formula & symmetry & functional & result & expt. \\
\hline
Cs2Nb3Tc3Te6 & P-6 & r2SCAN+rVV10 & formation enthalpy -0.7 eV atom⁻¹ & - \\
cubic RbCdF3 & Pm-3m & r2SCAN & ρ 4.92 g/cm³; decomposition energy ΔEd (compound minus competing phases) -29 meV/atom; atomization energy per atom 3.60 eV atom⁻¹ & density 4.971 g/cm³ (perovskite (cubic), 298 K, X-ray) \\